Computed values

When an O atom (bonded to 2 Ga and 1 Zn; 3.33 Å from the defect) at an O vacancy (charge +2; the missing O was bonded to 3 Ga; nearest metals Ga at 2.3 Å, Ga at 2.3 Å, Ga at 2.9 Å, Zn at 3.0 Å and Ga at 3.0 Å) in amorphous In-Ga-Zn oxide (In:Ga:Zn = 1:4:1) is calculated with LAK on r²SCAN geometries (remark: such values missed their lab check; a learned potential made the glass; includes a lasting rearrangement of the glass), the quadrupole coupling C_Q of ¹⁷O is 6.25 MHz.
We ran r2SCAN on an O atom (bonded to 1 Ga and 3 Zn; 3.93 Å from the defect) at interstitial H (charge -1; as a hydroxyl; nearest metals Zn at 2.6 Å, Ga at 2.6 Å, Zn at 2.7 Å, Zn at 2.8 Å and Ga at 2.9 Å) in amorphous ternary oxide containing gallium and zinc in a mole ratio of 1 to 1 (remark: such values missed their lab check; a learned potential made the glass; metals trap two of the electrons) and found that its quadrupole coupling C_Q of ¹⁷O is 3.11 MHz and its field-gradient asymmetry η is 0.43.
When an O atom (bonded to 2 Ga and 1 Zn; 3.08 Å from the defect) at an O vacancy holding one H (charge -1; as H on metal; the missing O was bonded to 1 In and 2 Ga; nearest metals Ga at 1.6 Å, In at 1.7 Å, Ga at 2.1 Å, In at 3.5 Å and In at 3.6 Å) in amorphous 4:1:1 indium-gallium-zinc oxide is calculated with HSE06 on r²SCAN geometries (remark: such values missed their lab check; a learned potential made the glass; it may ionize in a larger cell; metals trap two of the electrons, and in HSE06 such forms are almost never as stable as charge +1), the quadrupole coupling C_Q of ¹⁷O is 5.41 MHz.
When an O atom (bonded to 2 In and 1 Ga; 2.72 Å from the defect) at an O vacancy with one H 2.8 Å away (charge -1; as H on metal; the missing O was bonded to 3 In and 1 Ga; the metals nearest to the vacant site are Ga at 1.4 Å, In at 2.0 Å, In at 2.5 Å, In at 3.6 Å and Ga at 3.9 Å) in amorphous 3:1:1 indium-gallium-zinc oxide is calculated with r2SCAN (remark: such values missed their lab check; a learned potential made the glass; metals trap two of the electrons, and in HSE06 such forms are almost never as stable as charge +1), the quadrupole coupling C_Q of ¹⁷O is 3.78 MHz and the field-gradient asymmetry η is 0.37.
We ran LAK on r²SCAN geometries on an O atom (bonded to 2 Ga and 1 Zn; 3.21 Å from the defect) at an O vacancy (charge 0; the missing O was bonded to 2 Ga and 1 Zn; nearest metals Ga at 1.4 Å, Ga at 1.6 Å, Zn at 2.4 Å, Ga at 3.1 Å and Ga at 3.3 Å) in amorphous Ga-Zn oxide (Ga:Zn = 2:1) (remark: such values missed their lab check; a learned potential made the glass) and found that its quadrupole coupling C_Q of ¹⁷O is 3.80 MHz.
We ran HSE06 on r²SCAN geometries on an O atom (bonded to 1 In and 2 Ga; 1.69 Å from the defect) at interstitial H (charge +1; as a hydroxyl; nearest metals Ga at 2.5 Å, In at 2.6 Å, Ga at 2.6 Å, In at 2.7 Å and In at 2.8 Å) in amorphous In-Ga-Zn oxide (In:Ga:Zn = 3:2:1) (remark: such values missed their lab check; a learned potential made the glass) and found that its quadrupole coupling C_Q of ¹⁷O is 4.10 MHz.
When an O atom (bonded to 3 Ga and 1 Zn; 3.02 Å from the defect) at interstitial H (charge -1; as H on metal; nearest metals Ga at 1.6 Å, Zn at 2.1 Å, In at 2.8 Å, Zn at 3.0 Å and Zn at 3.2 Å) in amorphous 1:2:1 indium-gallium-zinc oxide is calculated with LAK on r²SCAN geometries (remark: such values missed their lab check; a learned potential made the glass; usually not the lowest form at this charge), the quadrupole coupling C_Q of ¹⁷O is 3.71 MHz.
When an O atom (bonded to 1 In and 2 Zn; to 2 In and 2 Zn without the defect; 3.64 Å from the defect) at an O vacancy holding one H (charge -1; as H on metal; the missing O was bonded to 3 In and 1 Zn; nearest metals Zn at 1.7 Å, In at 1.9 Å, In at 2.7 Å, Zn at 3.1 Å and In at 3.2 Å) in amorphous 5:1:6 indium-gallium-zinc oxide is calculated with LAK on r²SCAN geometries (remark: such values missed their lab check; a learned potential made the glass; metals trap two of the electrons, and in HSE06 such forms are almost never as stable as charge +1), the quadrupole coupling C_Q of ¹⁷O is 3.81 MHz.